Computed values

Lu2CrO6 (I-42m) (+1.5% shear strain between [110] and [001]) was studied in DFT (r2SCAN), where its static permittivity equals 12.3.
Within DFT (r2SCAN), Sb$_2$SO$_6$ (C2/c) (-0.75% isotropic strain within the (010) plane) is found to have a volume of 14.2 Å³ per atom.
MgGaP (P4/nmm) was studied in hybrid DFT (HSE06), where its volume equals 19.5 Å³ per atom.
Pt$_2$CuAl (Pmmm) was studied in DFT (r2SCAN), where its electron-phonon coupling constant λ equals 0.158 and its electrons' mean free path at 300 K equals 29.31 nm.
Within DFT (r2SCAN), trigonal AgC$_2$N$_3$ (ε = +3% along [1-100], all other strain components zero) is found to have an energy relative to the unstrained cell of 0.683 meV/atom and a uniaxial stress, positive in tension of 0.469 GPa.
Within r²SCAN+D3(BJ), KPtO$_6$I (P312) (under biaxial strain of +1.5% in the (11-20) plane, other dimensions fixed) is found to have a mean electronic relative permittivity of 3.785 and a long-wavelength refractive index (mean over directions) of 1.945.
In$_5$Ga$_2$P$_3$As$_4$ (R3m) was studied in DFT (LDA) (remark: doubtful: it includes the strain energy of another functional's geometry), where its energy of formation equals -0.21 eV per atom.
Ru5PtAl6 (C2/m) was studied in DFT (r2SCAN), where its mean distance from Ru to its 8 nearest neighbours equals 2.583 Å and its mean distance from Pt to its 8 nearest neighbours equals 2.616 Å.
AlB$_2$N$_3$ (I-4m2) (pressure: 12 GPa) was studied in QSGW, where its calculated band gap equals 5.39 eV.
Ta$_5$Mn (P4/mmm) was studied in r²SCAN+rVV10, where its volume equals 16.6 Å³ per atom.
Ba$_4$Zn (I4/mmm) was studied in DFT (r2SCAN) (remark: without LO-TO splitting), where its top optical phonon equals 97 cm⁻¹.
Within CHGNet 0.3.0 (machine-learned potential), Sc3NiCu2 (Cmmm) (at 4 GPa) (remark: without LO-TO splitting) is found to have a top optical phonon of 179 cm⁻¹.
Within DFT (PBEsol), LaBiO$_3$ (R-3) is found to have a lowest optical phonon at the zone centre (negative if imaginary) of 97.36 cm⁻¹, a mean lattice thermal conductivity at 300 K of 2.312 W/(m K), a lattice thermal conductivity across the c axis at 300 K of 2.434 W/(m K), a lattice thermal conductivity along the c axis at 300 K of 2.068 W/(m K) and a mean lattice thermal conductivity at 300 K with a single isotope of each element of 2.312 W/(m K).
Within DFT (PBEsol), CaGaAsO (P6$_3$mc) (remark: doubtful: two programs disagree under PBEsol) is found to have a mean electronic relative permittivity of 7.956, a long-wavelength refractive index (mean over directions) of 2.821 and a birefringence (extraordinary less ordinary index) of -0.667.
Within mTASK, Na$_2$Pb$_2$S$_3$ (C2/m) (remark: doubtful) is found to have a hole mass (harmonic mean over directions) of 0.534 m_e.
Within DSH, TlRbBi$_2$S$_4$ (C2) (with the lattice vectors of CsRbBi$_2$S$_4$) is found to have a calculated smallest direct gap of 2.763 eV.